| formula | space group | system | theory | formation energy [eV] |
|---|---|---|---|---|
| K3InBr4 | I4/mmm, #139 | neutral Br vacancy (next to 1 In and 5 K), 32-atom cell, from the pure elements | r2SCAN | 4.1 |